Calculated properties

compound, symmetry, experiment, functional, remark, formation energy per atom [eV atom⁻¹]
monoclinic Zr-Nb-Pd compound Zr3NbPd8, C2/m, -, PET-MAD-S 1.6 (machine-learned potential), -, -0.69
trigonal Cd1 Se1 Te2 Zn2, P3m1, -, TM, -, -0.37
orthorhombic As2 B1 In2 Sb1, Imm2, -, r²SCAN, -, -0.08
normal spinel magnesium orthotitanate, Fd-3m, formation enthalpy = -2164 kJ/mol (298 K), r²SCAN, -, -3.22
YCuPdIn, F-43m, -, PBEsol, -, -0.57
tetragonal calcium tin sulfide (Ca3SnS4), P4/mmm, -, r²SCAN, -, -1.95
In2Al2SbAs3, Cm, -, PET-OMat-S (machine-learned potential), -, -0.28
Cd2Zn2SSe3, Amm2, -, HSE06, -, -0.81
trigonal As1 Ga1 In2 Sb2, P3m1, -, PET-OMAD-S (machine-learned potential), -, -0.12
monoclinic Cd1 O1 Rb2 Se2 Zn1, Cm, -, PBEsol, -, -1.05
Sc4As3S, Cmmm, -, PET-OMAD-S (machine-learned potential), -, -1.60
triclinic Ba1 Ca1 S1 Se1, P1, -, PBEsol, -, -2.08
orthorhombic Ge1 Hf2 O8 Ti1, Cmm2, -, SevenNet-0 (machine-learned potential), -, -2.93
monoclinic iridium thallium aluminum boride (Ir4Tl4AlB), C2/m, -, HSE06, -, -0.06
BSF, Amm2, -, mBEEF, doubtful: it includes the strain energy of another functional's geometry, -1.59
YScOSe2, P4/nmm, -, TPSS, doubtful: it includes the strain energy of another functional's geometry, -2.46
AgZnGaSe3, Cm, -, LDA, -, -0.48
tetragonal Al-Ni-Cu compound AlNiCu, P4mm, -, r²SCAN, -, -0.23
Au2Sc2SeS3, Cm, -, SCAN, doubtful: it includes the strain energy of another functional's geometry, -1.24
tetragonal Ba-Mg-Cd-Ga compound BaMg2CdGa, I4mm, -, PET-MAD-S 1.6 (machine-learned potential), -, -0.32
ScInN2, I41/amd, -, PET-OMAD-S+D3(BJ) (machine-learned potential), -, -1.03
La4Ga2Pb3Ge3, C2, -, PBEsol, -, -0.55
cubic Ca-Au-Pd compound Ca2AuPd, Fm-3m, -, TPSS, -, -0.66
Mg3Cd2O5, Immm, -, PBEsol, -, -2.07
rhombohedral Y-Mn-Zn compound YMn2Zn, R3m, -, PET-OMat-S (machine-learned potential), -, -0.05
Hf2CdC, R-3m, -, RPA@r2SCAN, -, -0.60
hexagonal Ti-Sn compound Ti2Sn, P63/mmc, -, HSE06, doubtful: it includes the strain energy of another functional's geometry, -0.38
tetragonal Cu-Ni-Sn compound Cu5NiSn2, I4/mmm, -, HSE06, -, -0.04
cubic scandium palladium phosphide (ScPdP), F-43m, -, MS2, -, -0.97
rhombohedral titanium tungsten molybdenum carbide (Ti4WMo3C4), R3m, -, r²SCAN, -, -0.46
monoclinic magnesium zinc cadmium telluride (MgZnCd2Te4), Pm, -, PET-OMAD-S (machine-learned potential), -, -0.49
tetragonal calcium silver sulfide (CaAg2S2), I4/mmm, -, PBEsol, -, -0.74